DFT results

When a surface Zn atom (bonded to 3 O, and to N of the adsorbate; 1.1 Å below the adsorbate-free surface's top heavy atom) beside the adsorbed product of the step O-H* + Ga(NMe2)3 → O-Ga(NMe2)2* + HNMe2 on hydroxylated wurtzite ZnO(0001) surface with 5.6 OH per nm² in bridge sites (adsorbed at an areal density of 0.92/nm²) is calculated with PBEsol ΔSCF on r2SCAN+rVV10 geometries (remark: its lab check passed, but had no case like this; the slab has an unscreened polarization field; the slab's own field lowers the top's lines by roughly 0.2 eV against the substrate's; its calibration, in a metal, may not carry over; the product may have lower forms; less sure, as electrons probably drifted into a level that the hole pulls down), the core-level Zn 2p3/2 binding energy (from the vacuum level of the adsorbate-free surface, calibrated to one measured line) is 1024.27 eV.